Simulation summary

C segregant at the Ta-terminated Ir(111)/WC-type TaN(0001) coincidence interface, most stable site, one solute atom per 1.02 nm², matched at 16:13 surface cells, rotated by 13.9°, TaN strained by 2.7% and 2.7% by DFT-r2SCAN (remark: an idealized interface, with no sites tried inside the TaN) -> shortest C-Ir distance from the solute 2.06 Å, shortest C-Ta distance from the solute 2.22 Å, Bader charge of the carbon solute -1.22 e, site volume of the C solute from Voronoi tessellation 10.5 Å^3
C solute atom in the Σ7 (321)/[1̄11] symmetric tilt GB in face-centred cubic Ir, most stable site, one solute atom per 0.83 nm² by DFT-r2SCAN -> shortest C-Ir distance from the solute 1.98 Å, Bader charge of the carbon solute -0.58 e, site volume of the C solute from Voronoi tessellation 10.2 Å^3